DFT results

When the reaction O-[C4H12NSi]* + HfCp2Cl2 → O-Hf(C5H5)2Cl* + [C4H12NSi]Cl (HfCp2Cl2 = dichlorobis(cyclopentadienyl)hafnium) at a full inhibitor layer of bis(dimethylamino)dimethylsilane (bound by SiMe2(NMe2)2 + H* → SiC4H12N* + C2H7N; 2.1 per nm²), less one molecule per cell, on amorphous SiO2 surface bearing 4.1 OH groups per nm² (in-plane cell area 1.45 nm², pressure of the gas 10 Pa) is calculated with transition-state theory on optB88-vdW//r2SCAN+rVV10 (remark: not checked against measurements; a spectator ligand has slipped on or left its metal; one patch of a glass that a learned potential made; the reference layer relaxed to a lower form; the slab has a lower form; with estimated vibrations), the log10 of the rate constant of the reaction from the adsorbed state in s⁻¹ (250 °C) is -15.5. We ran transition-state theory on HSE06-D3(BJ)//r2SCAN+rVV10 on the reaction O-H* + WF6 → O-WF5* + HF at a full inhibitor layer of aniline (bound by aniline + OH* → C6H6N* + H2O; 4.5 per nm²), less one molecule per cell, on amorphous Al2O3 surface bearing 7.2 OH groups per nm² (in-plane cell area 1.11 nm², pressure of the gas 10 Pa) (remark: not checked against measurements; from a constrained structure, not a true saddle; one patch of a glass that a learned potential made; the slab has a lower form; the true top may be higher; with estimated vibrations) and found that its log10 of the rate constant of the reaction from the adsorbed state in s⁻¹ (400 °C) is -1.2. We ran transition-state theory on rev-vdW-DF2//r2SCAN+rVV10 on the reaction [C5H7O2]* + RuO4 → [C5H7O2]O2RuO2* at a full inhibitor layer of acetylacetone (enol) (bound by Hacac → C5H7O2* + ½ H2; 3.4 per nm²) on clean (100) surface of TiN (in-plane cell area 1.78 nm², pressure of the gas 10 Pa) (remark: not checked against measurements; each molecule is taken to wait as the bound ion; its electronic state is in doubt; the adsorbed precursor is ionized, so this holds only at about one per cell; with estimated vibrations) and found that its log10 of the rate constant of the reaction from the adsorbed state in s⁻¹ (250 °C) is -0.3. We ran transition-state theory on rev-vdW-DF2//r2SCAN+rVV10 on the reaction [C2H3O2]* + Ru(EtCp)2 → EtCp* + [C2H3O2]Ru(EtCp) (Ru(EtCp)2 = bis(ethylcyclopentadienyl)ruthenium) at a full inhibitor layer of acetic acid (bound by AcOH + NH2* → C2H3O2* + NH3; 4.3 per nm²) on amorphous Si3N4 with 4.3 NH2 and 4.3 NH per 100 Å² of surface (in-plane cell area 1.16 nm², pressure of the gas 10 Pa) (remark: not checked against measurements; from a constrained structure, not a true saddle; its edge-sharing tetrahedra may be unusually reactive; one patch of a glass that a learned potential made; the slab has a lower form; with estimated vibrations) and found that its log10 of the rate constant of the reaction from the adsorbed state in s⁻¹ (250 °C) is -43.3. When the reaction PhPO3H2 → C6H6O3P* + H* (by C-H scission; PhPO3H2 = phenylphosphonic acid) on bare W(110) surface (in-plane cell area 1.13 nm², pressure of the gas 10 Pa) is calculated with transition-state theory on optB88-vdW//r2SCAN+rVV10 (remark: r2SCAN+rVV10 missed its lab check on sticking probabilities; with estimated vibrations), the log10 of the rate constant of the reaction from the adsorbed state in s⁻¹ (250 °C) is 4.8. We ran transition-state theory on rev-vdW-DF2//r2SCAN+rVV10 on the reaction N-H* + Mo(NtBu)2(NMe2)2 → N-Mo(NtBu)(NHtBu)(NMe2)2* (Mo(NtBu)2(NMe2)2 = bis(tert-butylimido)bis(dimethylamido)molybdenum) on NH2/NH3-terminated AlN(0001), with NH2 on 3/4 and NH3 on 1/4 of the topmost Al atoms (in-plane cell area 1.00 nm², pressure of the gas 10 Pa) (remark: this method missed its lab check on sticking probabilities; a lower path may exist; crowded by its periodic images; the polar slab has an unscreened field; the saddle may be that of another motion; with estimated vibrations) and found that its log10 of the rate constant of the reaction from the adsorbed state in s⁻¹ (250 °C) is -10.9. When the reaction Hf(NMe2)4 → HfC8H24N4(H)* (in which the surface's O-H bond parts, with what it took from the surface in brackets; Hf(NMe2)4 = tetrakis(dimethylamido)hafnium) at a full inhibitor layer of 3-hexyne (bound by hexyne + H* → C6H11*; 2.5 per nm²) on amorphous HfO2 surface bearing 6.7 OH groups per nm² (in-plane cell area 1.19 nm², pressure of the gas 10 Pa) is calculated with transition-state theory on optB88-vdW//r2SCAN+rVV10 (remark: not checked against measurements; one patch of a glass that a learned potential made; with estimated vibrations), the log10 of the rate constant of the reaction from the adsorbed state in s⁻¹ (250 °C) is 0.4. When the reaction Ru(acac)2(CO)2 → Ru(acac)(CO)2* + acac* (Ru(acac)2(CO)2 = bis(acetylacetonato)dicarbonylruthenium) on bare Ru(0001) surface (in-plane cell area 1.57 nm², pressure of the gas 10 Pa) is calculated with transition-state theory on rev-vdW-DF2//r2SCAN+rVV10 (remark: this method missed its lab check on sticking probabilities; a higher saddle may lie on the way; crowded by its periodic images; the adsorbed molecule has a nearly broken bond; with estimated vibrations), the log10 of the rate constant of the reaction from the adsorbed state in s⁻¹ (250 °C) is 6.0. We ran transition-state theory on ωB97M-V//r2SCAN+rVV10 on the reaction Hf(MeCp)2Me(OMe) → Hf(MeCp)2(OMe)* + Me* (opening one of the surface's Si-Si bonds; Hf(MeCp)2Me(OMe) = methoxo(methyl)bis(methylcyclopentadienyl)hafnium) on H-terminated Si(100)-(2×1), one H per surface dimer atom (in-plane cell area 1.18 nm², pressure of the gas 10 Pa) (remark: r2SCAN+rVV10 missed its lab check on sticking probabilities; from a constrained structure, not a true saddle; with estimated vibrations) and found that its log10 of the rate constant of the reaction from the adsorbed state in s⁻¹ (250 °C) is -1.7. We ran transition-state theory on HSE06-D3(BJ)//r2SCAN+rVV10 on the reaction MoCl5 → MoCl4* + Cl* at a full inhibitor layer of acetylacetone (enol) (bound by Hacac + OH* → C5H7O2* + H2O; 3.1 per nm²), less one molecule per cell, on amorphous Ta2O5 surface bearing 4.7 OH groups per nm² (in-plane cell area 1.27 nm², pressure of the gas 10 Pa) (remark: not checked against measurements; from a constrained structure, not a true saddle; one patch of a glass that a learned potential made; the reference layer relaxed to a lower form; the slab has a lower form; with estimated vibrations) and found that its log10 of the rate constant of the reaction from the adsorbed state in s⁻¹ (400 °C) is 10.0.